Simulation summary

Crystal	Symmetry	Functional	Remark	Result
Mg3Cu3In	R-3m	PET-OMat-S (machine-learned potential)	-	formation energy per atom -0.03 eV per atom
BaSr2CdTe4	Cmmm	PET-OMat-S (machine-learned potential)	-	atomic volume 37.2 Å³/atom
K4SSe	P4/mmm	DFT-HSE06	doubtful: it includes the strain energy of another functional's geometry	formation energy per atom -1.16 eV per atom
Ca3BAsO3	P6_3/mmc	DFT (LDA)	-	formation energy per atom -2.61 eV per atom